First-principles data

Crystal & System & Functional & Remark & Quadrupole coupling C_Q of ⁶⁷Zn [MHz] \\
\hline
glassy InGaZnO$_4$ & Zn atom (bonded to 5 O; 3.51 Å from the defect) at an O vacancy (charge +2; the missing O was bonded to 1 In, 2 Ga and 1 Zn; nearest metals Ga at 2.3 Å, In at 2.4 Å, Ga at 2.5 Å, Ga at 2.8 Å and Zn at 2.9 Å) & LAK on r²SCAN geometries & such values missed their lab check; a learned potential made the glass; the sign means little, as η is near 1 & 20.2 \\